Calculated properties

RPBE on rescaled r²SCAN geometries predicts that a free-standing [2-1-10] NW (diameter 0.62 nm) of Ru (ruthenium) [P63/mmc, #194] (6 atoms per repeat) (remark: not checked against measurements) has an energy ΔE above the bulk crystalline phase (T = 0 K) of 1.553 eV atom⁻¹ and an excess energy per unit nominal surface area at 0 K of 2.78 J m-2.
r2SCAN predicts that InGaZnO4 (R3m) with Sn on 25% of the Ga sites (3.1×10²¹ cm⁻³) (crystal with Ga and Zn in separate layers, periodic array of neutral dopants, at the undoped r2SCAN lattice, no spin-orbit coupling) (remark: the same calculation in HSE06 missed its lab check; the Fermi level is uncertain) has an EF − EV of 3.307 eV and an upward shift of the absorption onset energy of 1.563 eV.
r²SCAN+rVV10 predicts that the reaction [C4H9O3P]H* + Hf(MeCp)2Me(OMe) → [C4H9O3P]Hf(MeCp)2(OMe)* + CH4 (Hf(MeCp)2Me(OMe) = methoxo(methyl)bis(methylcyclopentadienyl)hafnium) at a full inhibitor layer of butylphosphonic acid (bound by BuPO3H2 → PC4H10O3* + ½ H2; 5.4 per nm²), less one molecule per cell, on clean (111) surface of copper (1.48 nm² cell) (remark: not checked against measurements; the reference layer relaxed to a lower form) has a saddle-point energy relative to the isolated reactants of 1.67 eV, an energy barrier with respect to the adsorbed state of 2.28 eV, an energy of the adsorbed products relative to the separated reactants of 0.89 eV and a ΔE, separated reactants → separated products of 0.45 eV.
LDA predicts that Cr-doped, O-deficient tetragonal ZrO2 (P42/nmc) with Cr on 12.5% of cation sites and compensating vacancies on 3.12% of O sites (stress-free, one quasi-random Zr28Cr4O62 cell) (remark: not checked against measurements; the tetragonal cell is distorted, and is tetragonal only on average; the gap is narrow, which makes responses unsure) has a direction-averaged optical permittivity of 5.92.